Crystal; System; Method; Remark; Isotropic ¹⁷⁷Hf hyperfine coupling a [MHz]; Axial ¹⁷⁷Hf hyperfine coupling b (A∥ = a + 2b) [MHz]
monoclinic hafnia; carbon–yttrium defect pair (C_O–Y_Hf), charge 0, spin 1/2, on the O site with 3 Hf at a mean 2.08 Å, about C1 symmetry, nucleus: Hf with 6 O at 2.07 to 2.27 Å and 1 C at 2.23 Å, 2.23 Å from the atom with the most spin; DD-PBE0 on HSE06 geometries; the isotropic part lacks core polarization; -20.4; 1.14